Computed values

## H at the Σ3 (111)[1-10] symmetric tilt grain boundary (coherent twin) in fcc Cu, interstitial, 6.02 solute atoms per nm²
r²SCAN results
remark: the solute's site lies off the boundary plane
shortest H-Cu distance: 1.83 Å
Bader charge of the H solute: -0.28 e
expansion normal to the boundary, relative to the clean one: 0.08 Å

## wurtzite GaN in P63mc, Ga on N's site, net spin 1 μB at charge -1 and 0 μB at charge -2
HSE results
remark: the carrier changes its orbital on the way; such barriers missed their lab check, and real ones can be far lower
classical capture barrier from the configuration-coordinate curves (electron capture at charge -1): 0.11 eV
Marcus capture barrier (electron capture at charge -1): 0.10 eV

## non-crystalline In–Ga–Zn oxide with [In]:[Ga]:[Zn] = 2:1:3, O atom (neighbours Ga at 1.86 Å (which has 3 O), Zn at 2.02 Å (5 O), In at 2.39 Å (6 O), In at 2.41 Å (6 O); 2.91 Å from the defect) at an O vacancy (charge +1; the missing O was bonded to 1 In, 1 Ga and 2 Zn; nearest metals Ga at 1.8 Å, Zn at 2.2 Å, Zn at 2.3 Å, In at 2.5 Å and Zn at 3.5 Å)
LAK on r²SCAN geometries results
remark: not checked against measurements; a learned potential made the glass; this form is never the stable one in HSE06
isotropic ¹⁷O hyperfine coupling: -38.7 MHz
principal ¹⁷O hyperfine value (smallest in size): -27.7 MHz
principal ¹⁷O hyperfine value (middle in size): -28.0 MHz
principal ¹⁷O hyperfine value (largest in size): -60.5 MHz

## free pair of neutral selenium and thallium atoms, lowest electronic state found, spin-unrestricted
scalar-relativistic r²SCAN results
net number of unpaired spins (0.9 Å apart): 1
net number of unpaired spins (1 Å apart): 1
net number of unpaired spins (1.1 Å apart): 1
net number of unpaired spins (1.2 Å apart): 1
net number of unpaired spins (1.3 Å apart): 1
net number of unpaired spins (1.4 Å apart): 1

## water-induced Zr–O bond scission in aqueous Zr(OH)₂F-OZr(OH)₃ (a molecular model of ZrO₂), 3 further explicit waters, in pure water, hydrolysis
ωB97M-V/C-PCM//B3LYP-D4 results
remark: this method missed its lab check; includes the metal's uptake of water; the metal may hold too few waters; forms with a further bridge, which can be much lower, were left out
Gibbs energy of the reactant complex relative to the separated reactants (25 °C): -145.8 kJ/mol
Gibbs energy of the transition state relative to the separated reactants (Zr-O breaks, 25 °C): -74.6 kJ/mol
Gibbs energy of the product complex relative to the separated reactants (25 °C): -91.8 kJ/mol

## CCH₂CH₂CHCCH₂CHC* + O* → CCH₂CH₂CCCH₂CHC* + OH* step on the (211) surface of Ir
rev-vdW-DF2 results
remark: this method missed its lab check
activation barrier from the separately adsorbed reactants: 1.38 eV

## dissociation step *NH₂NH → *NH₂ + *NH on the (211) facet of Rh
rev-vdW-DF2 results
remark: not checked against measurements
reaction energy (each species adsorbed separately): -1.54 eV

## Ga₂O₃ with an amorphous structure, Ga atom (neighbours O at 1.90, 1.90, 1.92 and 1.98 Å; H at 1.67 Å; nearest metal Ga at 2.74 Å; 1.67 Å from the defect) at an O vacancy holding two H (charge 0; as two H on metals; the missing O was bonded to 4 Ga; nearest metals Ga at 1.8 Å, Ga at 2.1 Å, Ga at 2.2 Å, Ga at 2.3 Å and Ga at 3.2 Å)
r²SCAN results
remark: not checked against measurements; a learned potential made the glass; with the core hole its sign may differ
initial-state Ga 1s binding-energy shift (relative to its element's mean in the defect-free film): -0.01 eV
initial-state Ga 1s binding-energy shift (relative to the same atom without the defect): -0.47 eV

## gaseous SeH(tBu), name: (tert-butyl)hydridoselenium
binary-encounter-Bethe (BEB) theory on Hartree-Fock orbitals with an ωB97M-V threshold results
remark: not checked against measurements
peak total electron-impact ionization cross section: 15.2 Å²
electron energy at the peak of the ionization cross section: 69 eV

## amorphous In-Ga oxide (In:Ga = 1:1), O atom (neighbours Ga at 1.89 Å (which has 5 O), In at 2.02 Å (6 O), In at 2.19 Å (5 O)), defect-free, quenched sample 1
HSE06 ΔSCF on r²SCAN geometries results
remark: not checked against measurements; a learned potential made the glass
core-level O 1s binding-energy shift (relative to its element's mean in the defect-free film): -0.61 eV

## Si(111):H with one H per top Si, etch step (*Si)SiCl3 + HF(g) → *SiH + SiCl3F(g) (HF breaking the last Si-Si back bond), 1.15 nm² cell
transition-state theory on ωB97M-V//r²SCAN+rVV10 with a CCSD(T) cluster correction results
remark: r2SCAN+rVV10 missed its lab check on barriers
log10 of the rate of crossing the barrier in s⁻¹ (from the gas at 1 Torr, per free site, 25 °C): -30.0
log10 of the rate of crossing the barrier in s⁻¹ (from the gas at 1 Torr, per free site, 250 °C): -15.9
log10 of the rate of crossing the barrier in s⁻¹ (from the gas at 1 Torr, per free site, 600 °C): -8.3
log10 of the rate constant of crossing the barrier in s⁻¹ (from the adsorbed state, 25 °C): -23.4

## amorphous In-Zn oxide (In:Zn = 1:2), In atom (bonded to 5 O; 3.92 Å from the defect) at an O vacancy (charge 0; the missing O was bonded to 1 In and 3 Zn; nearest metals In at 1.9 Å, Zn at 2.0 Å, Zn at 2.5 Å, Zn at 2.6 Å and Zn at 3.3 Å)
r²SCAN results
remark: not checked against measurements; a learned potential made the glass; the structure isn't a minimum in HSE06; includes a lasting rearrangement of the glass; with the core hole its sign may differ
initial-state In 1s binding-energy shift (relative to its element's mean in the defect-free film): 0.43 eV
initial-state In 1s binding-energy shift (relative to the same atom without the defect): 0.05 eV

## acid dissociation [GaF(H₂O)₅]²⁺ ⇌ [GaF(OH)(H₂O)₄]⁺ + H⁺ in water
PBE0-D3(BJ)/SMD//B3LYP-D4 with no outer waters and a literature proton hydration energy results
remark: the same calculation in ωB97M-V/SMD missed its lab check; the method's mean absolute error on like measurements is 4.1 log units
pKa at 25 °C: -0.3

## InGaZnO₄ with an amorphous structure, O atom (bonded to 1 In and 3 Zn; to 1 Ga and 3 Zn without the defect; 3.41 Å from the defect) at interstitial H (charge -1; as a hydroxyl; nearest metals Ga at 2.2 Å, Zn at 2.3 Å, Ga at 2.7 Å, Ga at 2.7 Å and In at 3.0 Å)
r²SCAN results
remark: such values missed their lab check; a learned potential made the glass; metals trap two of the electrons, and in HSE06 such forms are almost never as stable as charge +1
quadrupole coupling C_Q of ¹⁷O: -2.75 MHz
field-gradient asymmetry η: 0.52

## the gas-phase dissociation Ta(CF3)Cl4⁺ → Ta(CF3)Cl3 + Cl⁺
ωB97M-V//ωB97X-D3(BJ) results
remark: not checked against measurements
dissociation energy at 0 K: 7.48 eV

## Mg substituting for Al at the 180° domain wall on (10-10) in wurtzite AlN, the zigzag inversion boundary IDB*, at +2% biaxial strain across the polar axis, charge -1, one defect per 93 Å² of wall
PBEsol on r²SCAN+rVV10 geometries results
remark: not checked against measurements; uncorrected for its images' field, which can attract the wall
binding energy to the wall (positive if they attract): 0.113 eV
size of its energy difference between the two domains: 0.000 eV

## free pair of neutral hydrogen and phosphorus atoms, lowest electronic state found, spin-unrestricted
scalar-relativistic r²SCAN results
expectation value of S² (1.2 Å apart): 2.01

## gaseous Mo(MeCp)2, name: bis(methylcyclopentadienyl)molybdenum
binary-encounter-Bethe (BEB) theory on Hartree-Fock orbitals with an ωB97M-V threshold results
remark: not checked against measurements; Hartree-Fock's electronic state may differ from DFT's
total electron-impact ionization cross section at 8 eV: 0.427 Å²
total electron-impact ionization cross section at 10 eV: 1.78 Å²
total electron-impact ionization cross section at 12 eV: 3.84 Å²
total electron-impact ionization cross section at 15 eV: 6.96 Å²
total electron-impact ionization cross section at 20 eV: 13.6 Å²
total electron-impact ionization cross section at 30 eV: 23.3 Å²

## gaseous CCl3I, name: trichloroiodomethane
binary-encounter-Bethe (BEB) theory on Hartree-Fock orbitals with an ωB97M-V threshold results
remark: not checked against measurements
peak total electron-impact ionization cross section: 15.7 Å²
electron energy at the peak of the ionization cross section: 66 eV

## molecular O₂ interstitial defect in a-In₂O₃, at a site beside a void where it rests at charge 0 as a triplet O2 molecule, with O bonded to no metal, and O bonded to no metal
HSE results
remark: a learned potential made the glass; not checked against measurements, and a related check on crystals missed; one site in one model
effective correlation energy U: 0.61 eV

## (101) facet of SiO₂ (α-cristobalite) terminated by NH₂ at an areal density of 4.9 nm⁻², cell's unreacted N-H bonds (2, held in place) around the step N-H* + HfCl4 → N-HfCl3* + HCl, 1.6 nm² cell
PBEsol Born charges results
remark: not checked against measurements; one of several forms of this termination; rough, from few k-points
summed infrared intensity of their stretches (before the step, field normal to the surface): 10 km/mol

## the reaction CH3C(C)CH* → CH3CC* + CH* on Al/Co-terminated CoAl(110)
rev-vdW-DF2 results
C-C distance in the transition state (breaking bond): 1.93 Å
magnitude of the transition state's imaginary frequency (rigid slab): 331 cm-1
net Bader charge on the adsorbate in the transition state: -1.63 e
zero-point correction to the forward barrier: -0.05 eV

## Si-C bond-breaking step in wet etching of low-k OSG (modeled by the SiF₃-CH₃ cluster) by aqueous F⁻, 2 further explicit waters, etchant at 1 mol/L, an alternative to the lowest path found, associative path
LC-ωPBE-D3(BJ)/SMD//B3LYP-D4 results
remark: this method missed its lab check; rough, as a constrained structure stands in for a saddle
Gibbs energy barrier at 25 °C (largest rise from the reactants or any minimum reached first): 129.7 kJ/mol

## gas-phase reaction Zr(NMe2)4 → ZrH(NMe2)3 + MeN=CH2
PBE0-D3(BJ) results
remark: not checked against measurements
reaction enthalpy at 298 K: 198.2 kJ/mol
reaction entropy at 298 K and 1 bar: 161 J/(mol K)

## RuOBr₃⁻ + Br dissociation channel of electron attachment to an isolated RuOBr₄ molecule
PBE0-D3(BJ)//ωB97X-D3(BJ) results
remark: not checked against measurements
thermochemical threshold energy at 0 K: -2.59 eV

## the reaction CH3N* → CH3* + N* on Ru/Si-terminated CsCl-type RuSi(110)
r²SCAN+rVV10//rev-vdW-DF2 results
remark: not checked against measurements
reaction energy (each species adsorbed separately): 0.80 eV

## a-In-Ga-Zn-O (In:Ga:Zn = 3:2:1) containing an F_i defect, Fermi level at the conduction band minimum, against ½F2
HISS results
remark: a learned potential made the glass; not checked against measurements
standard deviation over sites of the formation energy (charge -1): 0.30 eV

## gaseous MoO(OEt), name: ethoxooxomolybdenum
ωB97M-V//ωB97X-D3(BJ) results
change in the cation's energy on relaxing from the neutral's geometry: -0.15 eV
change in the anion's energy on relaxing from the neutral's geometry: -0.06 eV

## clean NiSi(010) (Pnma setting, b the shortest axis), surface Si atom (bonded to 4 Ni and Si, and to O of the adsorbate; level with the adsorbate-free surface's top heavy atom) beside reacted MoOCl4 (split into Cl3MoO (on Ni and Si) and Cl (on Si)), coverage 0.89 per nm²
r²SCAN ΔSCF on r²SCAN+rVV10 geometries results
remark: its lab check passed, but had no case like this; the thin slab distorts; the surface is metastable, as it has a lower form; other products may be lower
core-level Si 2p3/2 binding energy (from the Fermi level, calibrated to one measured line): 99.81 eV
core-level Si 2p3/2 binding-energy shift (relative to the substrate's own line): 0.24 eV
initial-state part of the Si 2p3/2 shift (relative to the substrate's own line): 0.03 eV
final-state (screening) part of the Si 2p3/2 shift (relative to the substrate's own line): 0.21 eV

## tungsten (W) in Im-3m, no. 229, freestanding (100) thin film (t = 0.63 nm), 4 atomic layers, 300 K, current along [001], by projection on atomic spheres
r²SCAN results
remark: magnetic here, unlike the bulk, perhaps spuriously; functionals differ widely on its moments
share of the ballistic conductance (layer 1 from the top): 36.6 %
share of the ballistic conductance (layer 2 from the top): 13.4 %

## aqueous conversion of [Ge(H2O)4]²⁺ (distorted seesaw, singlet) to [Ge(H2O)3]²⁺ (trigonal pyramidal, singlet), balanced by liquid water
PBE0-D3(BJ)/SMD//B3LYP-D4 with no outer waters results
remark: not checked against measurements
standard Gibbs energy change at 25 °C: 8.3 kJ/mol

## HZO (HfZrO₄) in P-1, no. 2, Br_{O}, an ordered alloy, on the 2i site with 1 Hf + 2 Zr + 1 O neighbours at a mean 2.20 Å
r²SCAN with HSE06 band edges + a polaron self-interaction correction results
remark: such peaks were too low in GaN; this method missed its lab check on levels
emission peak if radiative (hole capture at charge 0): 3.84 eV